{"formula": "24R-SiC", "case": "F_C (site 1 of 8), 12.5% F substitution", "xc": "GFN1-xTB (tight binding)", "calculated gap between the highest occupied and lowest unoccupied levels [eV]": 0.000}
{"formula": "La5Cu2Bi", "sg": "I4/mcm", "case": "Sb_Bi, substitution level 1/4", "xc": "r²SCAN+rVV10", "substitution energy E_sub [eV]": -0.48}
{"formula": "Ti3Ag2", "sg": "I4/mmm", "case": "neutral Ti vacancy (next to 8 Ti), 25-atom cell", "xc": "r²SCAN+D3(BJ)", "DOS within ~0.4 eV of EF [states/eV per atom]": 0.884}
{"formula": "WPtNi2", "sg": "I-4m2", "case": "(100) surface plane, 5.5 Å thick layer", "xc": "HSE06", "DOS within ~0.2 eV of EF [states/eV per atom]": 0.626}
{"formula": "Sn6SiO8", "sg": "F-43m", "xc": "r2SCAN", "cell length a [Å]": 10.36}
{"formula": "epsilon-MoO3", "case": "Cd_Mo, substitution level 1/8", "xc": "rMS-RPBEl", "total spin magnetic moment of the cell [μB]": 3.999, "largest local spin magnetic moment μ_spin [μB]": 1.345}
{"formula": "Pt5SnP", "sg": "P4/mmm", "case": "Ir_Pt (11-fold site), substitution level 1/20", "xc": "r²SCAN+rVV10", "substitution energy E_sub [eV]": 0.12}
{"formula": "K2NiF4-type Ba2SnO4", "case": "Au_Sn, substitution level 1/5", "xc": "r²SCAN+D3(BJ)-ATM", "total spin magnetic moment of the cell [μB]": 1, "largest local spin magnetic moment μ_spin [μB]": 0.404}